First-principles data

[PBEsol] rhombohedral ScSbCo₂O₆ (space group R3) (remark: not the ground state): magnetic moment = 0.60 μB/atom
[PBEsol+SOC] tetragonal GdOF (space group P4/nmm): magnetic moment = 2.32 μB/atom
[r²SCAN+SOC] rhombohedral TiV₂MoO₆ (space group R3), -2.4% biaxial strain in the (11-20) plane (remark: doubtful): magnetic moment = 0.20 μB/atom
[MS1] hexagonal TaTiCN (space group P6̄m2): magnetic moment = 0.13 μB/atom